Ir1 La1 Ni1 P1 Sn1 [P4/nmm] was studied in r²SCAN, where its mean Bader charge (La) equals 1.59 e, its mean Bader charge (Ni) equals -0.12 e, its mean Bader charge (Ir) equals -1.01 e, its mean Bader charge (Sn) equals 0.25 e and its mean Bader charge (P) equals -0.71 e.

In3 Zn3 Zr2 [Pmmm] was studied in r²SCAN, where its mean Bader charge (Zr) equals 1.22 e, its mean Bader charge (Zn) equals -0.40 e and its mean Bader charge (In) equals -0.42 e.

Ca5 Mg1 Zn4 [P4/mmm] was studied in r²SCAN, where its mean Bader charge (Ca) equals 1.27 e, its mean Bader charge (Mg) equals -0.90 e and its mean Bader charge (Zn) equals -1.36 e.

Within r²SCAN, Bi1 Sb1 Ti1 [Ima2] is found to have a mean Bader charge (Ti) of 1.08 e, a mean Bader charge (Bi) of -0.41 e and a mean Bader charge (Sb) of -0.66 e.

YbRe3O12 [P63/m] was studied in r²SCAN, where its mean Bader charge (Yb) equals 2.35 e, its mean Bader charge (Re) equals 2.97 e and its mean Bader charge (O) equals -0.94 e.

Within r2SCAN+rVV10, In2 La1 Sb1 [P4/mmm] is found to have a mean Bader charge (La) of 1.33 e, a mean Bader charge (In) of -0.20 e and a mean Bader charge (Sb) of -0.94 e.

Rh2 Si2 Tm1 [I4/mmm] was studied in r²SCAN, where its mean Bader charge (Tm) equals 1.72 e, its mean Bader charge (Rh) equals -1.11 e and its mean Bader charge (Si) equals 0.25 e.

Within r²SCAN, Co2 Fe1 Ni1 [I-4m2] is found to have a mean Bader charge (Fe) of 0.35 e, a mean Bader charge (Co) of -0.03 e and a mean Bader charge (Ni) of -0.30 e.

Within r2SCAN+rVV10, Ba3 Ge4 P6 [P2<sub>1</sub>/m] is found to have a mean Bader charge (Ba) of 1.39 e, a mean Bader charge (Ge) of 0.52 e and a mean Bader charge (P) of -1.04 e.

YBi2InO6 [P21/c] was studied in r²SCAN, where its mean Bader charge (Y) equals 2.23 e, its mean Bader charge (Bi) equals 1.87 e, its mean Bader charge (In) equals 1.96 e and its mean Bader charge (O) equals -1.32 e.

Within r²SCAN, La3 Pt4 Sn4 [Immm] is found to have a mean Bader charge (La) of 1.55 e, a mean Bader charge (Pt) of -1.48 e and a mean Bader charge (Sn) of 0.32 e.

Ni2Fe3Sn(PO4)6 [R3] was studied in r2SCAN+U, where its mean Bader charge (Ni) equals 1.47 e, its mean Bader charge (Fe) equals 2.07 e, its mean Bader charge (Sn) equals 2.75 e, its mean Bader charge (P) equals 3.91 e and its mean Bader charge (O) equals -1.47 e.

Within r²SCAN, As1 C3 Sc6 [P2<sub>1</sub>/m] is found to have a mean Bader charge (Sc) of 1.53 e, a mean Bader charge (C) of -2.40 e and a mean Bader charge (As) of -1.99 e.

Within r2SCAN+rVV10, C12H17NO3 [P-1] is found to have a mean Bader charge (C) of 0.21 e, a mean Bader charge (H) of 0.08 e, a mean Bader charge (O) of -1.09 e and a mean Bader charge (N) of -0.59 e.

Within r²SCAN, As1 Pt3 Y1 [I4mm] is found to have a mean Bader charge (Y) of 1.89 e, a mean Bader charge (Pt) of -0.67 e and a mean Bader charge (As) of 0.11 e.

Within r2SCAN+rVV10, Cl6 In5 Tl1 [C2/m] is found to have a mean Bader charge (Tl) of 0.68 e, a mean Bader charge (In) of 0.77 e and a mean Bader charge (Cl) of -0.75 e.

K3 O8 Rb1 Ru2 [P-3m1] was studied in r²SCAN, where its mean Bader charge (Rb) equals 0.87 e, its mean Bader charge (K) equals 0.89 e, its mean Bader charge (Ru) equals 2.08 e and its mean Bader charge (O) equals -0.96 e.

NbAs [Pnma] was studied in r²SCAN, where its mean Bader charge (Nb) equals 1.11 e and its mean Bader charge (As) equals -1.11 e.

Within r²SCAN, aluminium metaphosphate (AlP<sub>3</sub>O<sub>9</sub>) [Cc] is found to have a mean Bader charge (Al) of 2.64 e, a mean Bader charge (P) of 3.93 e and a mean Bader charge (O) of -1.60 e.

Within r2SCAN+rVV10, B1 Cl15 Th6 [Im-3m] is found to have a mean Bader charge (Th) of 2.16 e, a mean Bader charge (B) of -2.32 e and a mean Bader charge (Cl) of -0.71 e.

Within r²SCAN, Ca2 Ni2 Zn1 [C2/c] is found to have a mean Bader charge (Ca) of 1.28 e, a mean Bader charge (Ni) of -1.01 e and a mean Bader charge (Zn) of -0.53 e.

Au1 Fe1 Ni2 [Pmmm] was studied in r²SCAN, where its mean Bader charge (Fe) equals 0.53 e, its mean Bader charge (Ni) equals -0.03 e and its mean Bader charge (Au) equals -0.47 e.

alpha-plumbous oxide [P4/nmm] was studied in r2SCAN+rVV10, where its mean Bader charge (Pb) equals 1.22 e and its mean Bader charge (O) equals -1.22 e.

Nb6 Te8 Zn1 [P-3] was studied in r²SCAN, where its mean Bader charge (Zn) equals 0.14 e, its mean Bader charge (Nb) equals 0.98 e and its mean Bader charge (Te) equals -0.75 e.